{"compound": "gaseous 4-NCC6H4NH2", "system": "name: 4-aminobenzonitrile", "method": "G0W0@ωB97X-D3(BJ)//ωB97X-D3(BJ)", "electron binding energy of occupied level 13, numbered downward from the highest with degenerate levels taken together [eV]": 18.0, "electron binding energy of occupied level 14, numbered downward from the highest with degenerate levels taken together [eV]": 18.4}
{"compound": "gaseous Mo(CO)(N2)", "system": "name: carbonyl(dinitrogen)molybdenum", "method": "G0W0@ωB97X-D3(BJ)//ωB97X-D3(BJ)", "remark": "not checked against measurements; a ground state's spin is unsure", "electron binding energy of occupied level 13, numbered downward from the highest with degenerate levels taken together [eV]": 33.6, "electron binding energy of occupied level 14, numbered downward from the highest with degenerate levels taken together [eV]": 34.9}
{"compound": "gaseous FeH(CO)2", "system": "name: dicarbonylhydridoiron", "method": "G0W0@ωB97X-D3(BJ)//ωB97X-D3(BJ)", "remark": "not checked against measurements; a ground state's spin is unsure", "electron binding energy of occupied level 13, numbered downward from the highest with degenerate levels taken together [eV]": 16.6, "electron binding energy of occupied level 14, numbered downward from the highest with degenerate levels taken together [eV]": 19.7, "electron binding energy of occupied level 15, numbered downward from the highest with degenerate levels taken together [eV]": 35.7}
{"compound": "gaseous SiCl3(NSi2H6)", "system": "name: trichloro(disilylamino)silane", "method": "G0W0@ωB97X-D3(BJ)//ωB97X-D3(BJ)", "remark": "not checked against measurements", "electron binding energy of occupied level 13, numbered downward from the highest with degenerate levels taken together [eV]": 25.5, "electron binding energy of occupied level 14, numbered downward from the highest with degenerate levels taken together [eV]": 26.0, "electron binding energy of occupied level 15, numbered downward from the highest with degenerate levels taken together [eV]": 27.2}
{"compound": "gaseous HfF4(NMe3)", "system": "name: tetrafluoro(trimethylamine)hafnium", "method": "G0W0@ωB97X-D3(BJ)//ωB97X-D3(BJ)", "remark": "not checked against measurements", "electron binding energy of occupied level 13, numbered downward from the highest with degenerate levels taken together [eV]": 17.7, "electron binding energy of occupied level 14, numbered downward from the highest with degenerate levels taken together [eV]": 21.0, "electron binding energy of occupied level 15, numbered downward from the highest with degenerate levels taken together [eV]": 24.1, "electron binding energy of occupied level 16, numbered downward from the highest with degenerate levels taken together [eV]": 30.0, "electron binding energy of occupied level 17, numbered downward from the highest with degenerate levels taken together [eV]": 35.2, "electron binding energy of occupied level 18, numbered downward from the highest with degenerate levels taken together [eV]": 35.9}
{"compound": "gaseous MoCp2F", "system": "name: bis(cyclopentadienyl)fluoromolybdenum", "method": "G0W0@ωB97X-D3(BJ)//ωB97X-D3(BJ)", "remark": "not checked against measurements", "electron binding energy of occupied level 13, numbered downward from the highest with degenerate levels taken together [eV]": 12.8, "electron binding energy of occupied level 14, numbered downward from the highest with degenerate levels taken together [eV]": 13.3, "electron binding energy of occupied level 15, numbered downward from the highest with degenerate levels taken together [eV]": 13.5, "electron binding energy of occupied level 16, numbered downward from the highest with degenerate levels taken together [eV]": 14.0, "electron binding energy of occupied level 17, numbered downward from the highest with degenerate levels taken together [eV]": 14.0, "electron binding energy of occupied level 18, numbered downward from the highest with degenerate levels taken together [eV]": 14.2}
{"compound": "gaseous Ta(NtBu)(NMe2)2", "system": "name: (tert-butylimido)bis(dimethylamido)tantalum", "method": "G0W0@ωB97X-D3(BJ)//ωB97X-D3(BJ)", "remark": "not checked against measurements", "electron binding energy of occupied level 13, numbered downward from the highest with degenerate levels taken together [eV]": 13.9, "electron binding energy of occupied level 14, numbered downward from the highest with degenerate levels taken together [eV]": 14.7, "electron binding energy of occupied level 15, numbered downward from the highest with degenerate levels taken together [eV]": 14.9, "electron binding energy of occupied level 16, numbered downward from the highest with degenerate levels taken together [eV]": 15.2, "electron binding energy of occupied level 17, numbered downward from the highest with degenerate levels taken together [eV]": 15.5, "electron binding energy of occupied level 18, numbered downward from the highest with degenerate levels taken together [eV]": 15.5}
{"compound": "gaseous AsMe2(OtBu)", "system": "name: (tert-butoxy)dimethylarsine", "method": "G0W0@ωB97X-D3(BJ)//ωB97X-D3(BJ)", "electron binding energy of occupied level 13, numbered downward from the highest with degenerate levels taken together [eV]": 17.3, "electron binding energy of occupied level 14, numbered downward from the highest with degenerate levels taken together [eV]": 19.0}